Computed values

formula; space group; case; theory; remark; result; measured
C4Te6; P21/c; -; rVV10; -; "mass density 4.913 g/cc; average nearest-neighbor distance ⟨dNN⟩ 1.936 Å; cell parameter a 6.885 Å; lattice parameter b 7.235 Å; lattice constant c 11.39 Å; angle β between the conventional lattice vectors a and c 104.2 deg"; -
AsGaInP; Cm; -; DFT-r2SCAN; -; "shortest center-to-vertex distance in the In coordination polyhedron 2.508 Å; longest In bond length in the first coordination shell 2.634 Å"; -
BaCu₂O₃; Cmmm; -; DFT-PBEsol; -; N(E) within ~0.4 eV of EF 0.296 states/eV per atom; -
LaRu2Si2; I4/mmm; -; LDA+U; -; mean atomic volume 17.0 A^3/atom; -
Ir₂Mg₄SrY; Amm2; -; DFT-r2SCAN; -; "mass density 6.063 g/cc; average nearest-neighbor distance ⟨dNN⟩ 2.788 Å; cell parameter a 8.210 Å; lattice parameter b 4.220 Å; lattice constant c 10.41 Å; average of the 9 shortest interatomic distances from the Ir site 2.834 Å"; -
TaPd8; I4/mmm; -; GFN1-xTB (tight binding); without LO-TO splitting; highest-frequency Γ mode without LO–TO splitting 195 1/cm; -
W3CrO12; Cm; +1% biaxial strain in the (001) plane; DFT-PBEsol; -; "E_strain 0.608 meV/atom; direction-averaged in-plane stress σip (positive for tension) 1.702 GPa"; -
Cd₆S₅Se; R3m; -; Stillinger-Weber (force field); -; wavenumber of the lowest-lying optical phonon at the Brillouin zone centre (negative if imaginary) 42.47 1/cm; -
FeGa₃Mn₂; P4/mmm; -; PBEsol+DMFT; -; "max. long-lived d moment (PM state) 2.458 μ_B; largest instantaneous d-electron local moment 2.909 μ_B"; -
CsAgAu2Se2; C2/m; C2/m order with 33% unlike pairs; PBEsol+D3(BJ); doubtful: it includes the strain energy of another functional's geometry; formation energy -0.13 eV atom⁻¹; -
FeNi₂Ti; I4/mmm; -; optB86b-vdW; -; mean atomic volume 11.7 A^3/atom; -
GaMn₃Sc₂; R3̄m; P = 5 GPa; DFT-HSE06; -; calculated E_gap 0.00 eV; -
Ba₃SnTe₄; Pmm2; -; DFT-PBEsol; doubtful; "mean electronic dielectric constant ε∞ 8.771; zero-frequency electronic refractive index (directional average) 2.962"; -
Sc2SnSe; Cmcm; -; PET-MAD-S 1.6 (machine-learned potential); -; wavenumber of the lowest-lying optical phonon at the Brillouin zone centre (negative if imaginary) 39.89 1/cm; -
Pt₂SnY; P6₃/mmc; +3% uniaxial deformation along [11̄00]; LAK; -; N(E) within ~0.2 eV of EF 0.415 states/eV per atom; -
CdS₂Se₂Zn₃; Pmm2; -; HSE12s; -; mean atomic volume 22.8 A^3/atom; -
Pd₂Ti; I4/mmm; P = 20 GPa; OFR2; -; calculated E_gap 0.00 eV; -
PbNb2S6; P-31m; on the lattice of PbRu2S6; DFT-r2SCAN; -; "average nearest-neighbor distance ⟨dNN⟩ 2.430 Å; average of the 6 shortest interatomic distances from the Nb site 2.402 Å"; -
Ag₃Au₄Mn₂; C2/m; -; DFT-HSE06; -; formation energy -0.20 eV atom⁻¹; -
wolframite-type MnMoO4; P2/c; -2.25% biaxial strain in the (001) plane, other dimensions held; PBEsol+U; -; highest spin moment of any atom 4.398 μ_B; -
Rh2Pd3; R-3m; +0.8% uniaxial strain along [1-100]; DFT-r2SCAN; -; "cell parameter a 2.754 Å; lattice constant c 33.35 Å; mass density 12.01 g/cc; average nearest-neighbor distance ⟨dNN⟩ 2.689 Å; shortest center-to-vertex distance in the Pd coordination polyhedron 2.730 Å; longest Pd bond length in the first coordination shell 2.783 Å"; -
BiEuLi; P6₃/mmc; -; MGGAC; -; "N(E) within ~0.2 eV of EF 1.461 states/eV per atom; spin polarisation near the Fermi level 99.91 %; highest spin moment of any atom 6.614 μ_B"; -
Mg6SnO8; Fm-3m; +0.75% biaxial strain in the (001) plane; DFT-HSE06; -; electron band mass 0.35 m0; -
Ni9Al2Si; P4/mmm; at 6 GPa; SCAN; -; N(E) within ~0.4 eV of EF 0.848 states/eV per atom; -
CsS₈Y₅; C2/m; -1.2% (001) biaxial strain; DFT-r2SCAN; -; "E_strain 2.761 meV/atom; direction-averaged in-plane stress σip (positive for tension) -1.290 GPa"; -
Mg7S2Te5; R3m; -; MACE-MPA-0 (machine-learned potential); -; mean atomic volume 31.0 A^3/atom; -
Al₂Ga₂PSb₃; C2; -; MACE-MPA-0 (machine-learned potential); -; Debye temperature ΘD from the average sound velocity 280.8 K; -
L12 In₃U; -; -; DFT-PBEsol; -; "isotropic aggregate VS 2.168 km s⁻¹; Debye temperature ΘD from the average sound velocity 249.5 K"; Debye temperature = 174 K (AuCu3 type, powder, 0 K, calorimetric, approximate, not corrected for antiferromagnetic contribution, low-temperature specific heat)
ordered PtGe₀.₅Sn₀.₅; Fdd2; -; DFT-r2SCAN; -; mean atomic volume 18.6 A^3/atom; -
Rh4Zn3Sn; I4/mmm; -; DFT-HSE06; -; calculated E_gap 0.00 eV; -
CrCu₂Se₄; I4̄2m; +1% uniaxial deformation along [001]; PBEsol+DMFT; -; calculated E_gap 0.00 eV; -
BrCl₅Cs₂Si; I4mm; -; DFT-PBEsol; without LO-TO splitting; highest-frequency Γ mode without LO–TO splitting 412 1/cm; -